Simulation summary

Crystal & Space group & System & Method & DOS within ~0.2 eV of E$_{F}$ [states/eV per atom] \\
\hline
GeSc$_{2}$Se$_{2}$Te$_{2}$ & #166 & - & r²SCAN & 0.701 \\
Sr2MgCd3Sb2Bi2 & Cm & - & GGA-PBEsol & 0.029 \\
Ti$_{3}$AlTe$_{6}$ & #148 & - & GGA-PBEsol & 0.764 \\
Ta$_{2}$MoS$_{4}$Se$_{2}$ & #187 & +3% biaxial strain in the (0001) plane & HSE & 0.415 \\